DFT results

Formula & Space group & Method & Result \\
\hline
CH₄N₆ & P2₁/c & r²SCAN+SOC & VB spin splitting 0.00 meV; valence-band spin-splitting constant 0.00 eV Å; conduction band spin-splitting energy 0.00 meV; coefficient α of the linear-in-k spin splitting in the conduction band 0.00 eV Å \\
Li₂BH₆N & R3̄ & r²SCAN+SOC & VB spin splitting 0.00 meV; valence-band spin-splitting constant 0.00 eV Å; conduction band spin-splitting energy 0.00 meV; coefficient α of the linear-in-k spin splitting in the conduction band 0.00 eV Å \\
ThAuNaSe₃ & Cmcm & r²SCAN+SOC & VB spin splitting 0.00 meV; valence-band spin-splitting constant 0.00 eV Å; conduction band spin-splitting energy 0.00 meV; coefficient α of the linear-in-k spin splitting in the conduction band 0.00 eV Å \\
Rb2KAu3Bi2 & R-3m & r²SCAN+SOC & VB spin splitting 0.00 meV; valence-band spin-splitting constant 0.00 eV Å; conduction band spin-splitting energy 0.00 meV; coefficient α of the linear-in-k spin splitting in the conduction band 0.00 eV Å \\
C₃H₇KN₈O₄ & P1̄ & r²SCAN+SOC & VB spin splitting 0.00 meV; valence-band spin-splitting constant 0.00 eV Å; conduction band spin-splitting energy 0.00 meV; coefficient α of the linear-in-k spin splitting in the conduction band 0.00 eV Å \\
CH5PO3N2 & P-1 & r²SCAN+SOC & VB spin splitting 0.00 meV; valence-band spin-splitting constant 0.00 eV Å; conduction band spin-splitting energy 0.00 meV; coefficient α of the linear-in-k spin splitting in the conduction band 0.00 eV Å \\
CdHPO3 & R-3 & r²SCAN+SOC & VB spin splitting 0.00 meV; valence-band spin-splitting constant 0.00 eV Å; conduction band spin-splitting energy 0.00 meV; coefficient α of the linear-in-k spin splitting in the conduction band 0.00 eV Å \\
PuBi₆O₁₂ & R3̄ & r²SCAN+SOC & VB spin splitting 0.00 meV; valence-band spin-splitting constant 0.00 eV Å; conduction band spin-splitting energy 0.00 meV; coefficient α of the linear-in-k spin splitting in the conduction band 0.00 eV Å \\
PaICl6 & P-1 & r²SCAN+SOC & VB spin splitting 0.00 meV; valence-band spin-splitting constant 0.00 eV Å; conduction band spin-splitting energy 0.00 meV; coefficient α of the linear-in-k spin splitting in the conduction band 0.00 eV Å \\
CuCaNa₂Br₅ & Cmc2₁ & r²SCAN+SOC & VB spin splitting 18 meV; valence-band spin-splitting constant 0.22 eV Å; conduction band spin-splitting energy 0.00 meV \\
C8H12Cl2N2O2 & P-1 & r²SCAN+SOC & VB spin splitting 0.00 meV; valence-band spin-splitting constant 0.00 eV Å; conduction band spin-splitting energy 0.00 meV; coefficient α of the linear-in-k spin splitting in the conduction band 0.00 eV Å \\
Sr2RhF7 & P21/c & r²SCAN+SOC & VB spin splitting 0.00 meV; valence-band spin-splitting constant 0.00 eV Å; conduction band spin-splitting energy 0.00 meV; coefficient α of the linear-in-k spin splitting in the conduction band 0.00 eV Å \\
C₅H₂AgN₅ & Pna2₁ & r²SCAN+SOC & VB spin splitting 0.00 meV; conduction band spin-splitting energy 1 meV \\
C₁₆H₁₂N₂O & P1̄ & r²SCAN+SOC & VB spin splitting 0.00 meV; valence-band spin-splitting constant 0.00 eV Å; conduction band spin-splitting energy 0.00 meV; coefficient α of the linear-in-k spin splitting in the conduction band 0.00 eV Å \\
GaLiSi₂O₆ & C2/c & r²SCAN+SOC & VB spin splitting 0.00 meV; valence-band spin-splitting constant 0.00 eV Å; conduction band spin-splitting energy 0.00 meV; coefficient α of the linear-in-k spin splitting in the conduction band 0.00 eV Å \\
CaAgTl₂Br₅ & Cmc2₁ & r²SCAN+SOC & VB spin splitting 10 meV; valence-band spin-splitting constant 0.13 eV Å; conduction band spin-splitting energy 30 meV \\